DFT results

According to r²SCAN, Na4Al3Ge3O12Cl [P-43n] has a hole Fröhlich parameter αh of 15.1.

At the r2SCAN0 level, BaSm2ZnO5 [Pnma] shows a formation energy from the elements of -3.13 eV atom⁻¹.

According to r2SCAN+rVV10, Ag2AuAsSe4 [I-4] has a Vzz(Au) of -3.52 ×10²¹ V/m², an Au quadrupolar asymmetry parameter ηQ of 0.00, a magnitude of e²qQ/h at the Au site of 46.6 MHz and an Au NQR frequency ν_NQR (highest line) of 23.3 MHz.

At the r²SCAN level, the 197Au Mössbauer spectrum of Sc3Mg3Pd2Au [P-62m] shows a gold quadrupole splitting Δ of 1.13 mm/s, a Vzz(Au) of 10.7 ×10²¹ V/m² and an Au quadrupolar asymmetry parameter ηQ of 0.00.

According to r2SCAN+rVV10, SrIrGe [P4/nmm] has a Fermi-level DOS projected onto Sr 4d orbitals (per eV per Sr atom) of 0.48, a Fermi-level DOS projected onto Ir 5d orbitals (per eV per Ir atom) of 0.28, a Fermi-level DOS projected onto Ge 4s orbitals (per eV per Ge atom) of 0.040 and a Fermi-level DOS projected onto Ge 4p orbitals (per eV per Ge atom) of 0.22.

According to HSE06 + spin-orbit coupling, the interface of InxGa1−xN (x = 0.0625) with InxAl1−xN (x = 0.1875), (0001) orientation, at the in-plane lattice constant of ZnO (remark: this method failed a lab check: barrier for holes) has a VBO (In0.0625Ga0.9375N − In0.1875Al0.8125N) of 0.359 eV.

At the r²SCAN level, PtAg6 [R-3m] shows a Vzz(Pt) of -1.95 ×10²¹ V/m² and a Pt quadrupolar asymmetry parameter ηQ of 0.00.

According to r²SCAN, the 197Au Mössbauer spectrum of Zr3PtAu2Al3 [P-62m] has a gold quadrupole splitting Δ of -1.55 mm/s, a Vzz(Au) of -14.6 ×10²¹ V/m² and an Au quadrupolar asymmetry parameter ηQ of 0.00.

At the HSE06 + spin-orbit coupling level, free holes in In4Te3 (tetraindium tritelluride) [Pnnm] shows a thermoelectric power (TEP) at 900 K with doping of 1e+18 per cubic centimetre of 5 uV/K.

According to r2SCAN + spin-orbit coupling, Cd2Ru2O7 [Fd-3m] has an orbital moment of Ru for c-axis magnetisation of -0.008 Bohr magnetons and an orbital magnetic moment of ruthenium with spins along [110] of -0.007 Bohr magnetons.

According to r2SCAN + spin-orbit coupling, Ca2MnNi4Ge3 [P-4m2] has an orbital moment of Mn for c-axis magnetisation of 0.015 Bohr magnetons and a m_orb(Mn) for M ∥ a of 0.015 Bohr magnetons.

According to r²SCAN, RbAgO [I4/mmm] has a hole Fröhlich parameter αh of 10.1.

At the r²SCAN level, 193Ir Mössbauer spectroscopy of Li8IrO6 [R-3] shows an iridium quadrupole splitting Δ of 5.89 mm/s, a Vzz(Ir) of 38.2 ×10²¹ V/m² and an Ir quadrupolar asymmetry parameter ηQ of 0.06.

At the r2SCAN shifted to the HSE06 gap level, UNp2O6 [Immm] shows a direct contribution to the absorption coefficient at 589 nm of 40 per μm.

At the r2SCAN+rVV10 level, HgCd3Te4 [P-4m2] shows a Vzz(Hg) of -0.41 ×10²¹ V/m², a Hg quadrupolar asymmetry parameter ηQ of 0.00, a magnitude of e²qQ/h at the Hg site of 3.84 MHz and a Hg NQR frequency ν_NQR (highest line) of 1.92 MHz.

According to r²SCAN, YScIrO6 [P-31c] has a magnitude of ms(Ir) with SOC of 1.06 Bohr magnetons and a magnitude of ms(O) with SOC of 0.16 Bohr magnetons.